Calculated properties

Compound & Space group & Case & Theory & Lowest of the three local vibrational mode energies of I (host atoms fixed) [meV] & I vibrational energy ħω (middle of three modes, frozen host lattice) [meV] & Energy of the highest of the three local vibrational modes of I in a frozen host lattice [meV] \\
\hline
RuAl & Pm-3m & I trapped at a vacancy of Al, I next to 8 Ru and 6 Al & r²SCAN & 24 & 24 & 24 \\